HfTiVMoO8 in P2 | PBE | mean distance from V to its 6 nearest neighbours: 1.983 Å | mean distance from Mo to its 6 nearest neighbours: 1.988 Å